First-principles data

wurtzite GaN in P63mc, B on Ga's site next to Cd on Ga's site, charge 0, spin 1/2, about C1 symmetry, nucleus: Cd with 4 N at 2.14 to 2.35 Å, part of the defect, 2.35 Å from the atom with the most spin by PBEsol on HSE06 geometries → spin density integrated over the atom's Voronoi cell 0.038 electrons
substitutional Al on the Ni site at the coincidence-site-lattice interface between Si-terminated NiSi2(111) and N-terminated TiN(111), 1 solute per 0.88 nm², 7:12 surface unit cell match, twist angle 10.9°, TiN strain -2.8% and -2.8% by RPBE (remark: the same calculation in r2SCAN missed its lab check; an idealized interface, with no sites tried inside the TiN; the conductor would break within itself first; the fracture surfaces are metastable) → change in ideal work of separation per segregant atom, Rice-Wang thermodynamic model, segregant on the NiSi2 fracture surface (negative if embrittling) -1.22 eV
InGaZnO4 (amorphous, quench rate = 3 K/ps), O atom (bonded to 2 In and 1 Ga; 3.37 Å from the defect) at an O vacancy holding one H (charge -1; as H on metal; the missing O was bonded to 2 In and 1 Zn; nearest metals In at 1.8 Å, In at 1.9 Å, Zn at 2.2 Å, Ga at 3.3 Å and Zn at 3.5 Å) by LAK on r2SCAN geometries (remark: such values missed their lab check; a learned potential made the glass; it may ionize in a larger cell; metals trap two of the electrons, and in HSE06 such forms are almost never as stable as charge +1) → oxygen-17 quadrupolar coupling C_Q 5.21 MHz
Ruddlesden-Popper phase Sr4Sn3O10, P21/c symmetry, under stress-free conditions by r2SCAN+rVV10 (remark: not checked against measurements; the Ruddlesden-Popper cell can't hold tilts that may lower it) → fractional contribution of oxygen to the valence band edge 0.95, normalised weight w_O at the conduction band edge 0.47, normalised weight w_Sn at the conduction band edge 0.46, normalised weight w_Sr at the conduction band edge 0.07
CO2 dissociation to CO + O on Ir(211) with 7.3 preadsorbed CO per nm², lateral cell area: 1.09 nm² by r2SCAN+rVV10//rev-vdW-DF2 (remark: the same calculation in rev-vdW-DF2 missed its lab check on clean surfaces' barriers; the layer has a lower arrangement that the search missed; the barrier may be too high, as the path starts above the reactants' lowest state; counts from the reactant's rearranged layer) → ETS − E(gas-phase reactant) 0.35 eV, TS energy shift, covered minus clean surface, gas-referenced 0.74 eV
CaMgSi2O6 in the amorphous state, reaction Ca-O + HF → Ca-F + H-O of one molecule with one Ca-O bond, at one 2.29 Å bond picked for a low transition state, with the attacked Ca bonded to 7 O, and the leaving O to 1 Si, 1 Mg and 1 Ca at angles of 93° and 143° to the bond by r2SCAN on r2SCAN+rVV10 geometries (remark: the same calculation in r2SCAN+rVV10 missed its lab check on reaction energies; a learned potential made the glass; other bonds change too; the search is unsure in glasses with a metal; the molecule falls apart with no barrier; includes a lasting rearrangement of the glass) → reaction energy ΔE referenced to the isolated molecule and the bare glass, negative if favorable -1.53 eV
bare Cu(100) surface, reaction MoCl5 → MoCl4* + Cl* (dissociative adsorption), lateral cell area of 1.01 nm² by r2SCAN+rVV10 (remark: this method missed its lab check on barriers; the saddle may be that of another motion) → activation barrier from the adsorbed state 0.25 eV, transition-state energy relative to the separated reactants -4.20 eV, reverse activation barrier Ea(rev) 0.71 eV
an extra Mn atom in organosilicate glass (SiCOH) with one methyl group to each Si, charge +2, Fermi level at mid-gap, mean over cells' lowest sites by PBEsol on r2SCAN geometries (remark: not checked against measurements; the glass is a bond-switching model) → solution energy relative to bulk Mn 4.03 eV, E_sol vs. isolated Mn atom -0.52 eV
entrance-channel complex of the protolysis TaI5(g) + CH3CH(CH3)OH(g) → Ta(CH3CH(CH3)O)I4(g) + HI(g), multiplicity: singlet by ωB97X-D3(BJ) → H–I distance (bond formed in the reaction) 2.85 Å, MBO of the H–I bond that forms in the reaction 0.00
bixbyite In2O3 in #206, (Zn_In–Ge_In) defect complex, charge +1, spin 1/2, on the In site with 6 O at a mean 2.18 Å and the In site with 6 O at a mean 2.19 Å, about C1 symmetry, nucleus: In with 6 O at 2.14 to 2.26 Å, 4.71 Å from the atom with the most spin by HSE06 hybrid DFT (remark: a lower, rearranged state exists; the isotropic part lacks core polarization) → indium-115 isotropic HFC constant -100 MHz, ¹¹⁵In dipolar hyperfine coupling T (A∥ = A_iso + 2T) 3.00 MHz
pristine Ni(100) surface, etch step ClF3(g) → Cl (on 4 Ni) + 3 F (each on 2 Ni) (ClF3 breaking its Cl-F bond), A = 0.96 nm² per surface cell by r2SCAN+rVV10 → zero-point contribution to the reaction energy, referenced to the separated reactants and taken to the product 0.00 eV
amorphous In-Ga-Zn oxide (In:Ga:Zn = 10:1:1), Zn atom (bonded to 4 O; 3.70 Å from the defect) at an O vacancy holding two H (charge 0; as two H on metals; the missing O was bonded to 2 In and 1 Ga; nearest metals In at 1.8 Å, In at 2.1 Å, Ga at 2.9 Å, In at 3.2 Å and In at 3.5 Å) by r2SCAN meta-GGA (remark: such values missed their lab check; a learned potential made the glass) → ⁶⁷Zn quadrupolar coupling constant C_Q 17.3 MHz, EFG asymmetry parameter η 0.32